DFT results

With rev-vdW-DF2, we obtain for the reaction Rh(Me-amd)(CO)* → Rh(Me-amd)* + CO* on Rh(111) (Me-amd: N,N'-dimethylacetamidinate) (remark: an earlier saddle may be higher) a TS Rh···O distance (bond cleavage) of 2.71 Å, a rigid-slab imaginary frequency at the first-order saddle point, given as a positive number of 55 cm-1, a net Bader charge on the adsorbate in the activated complex of -0.44 e and a ZPE difference between transition state and initial state of -0.04 eV.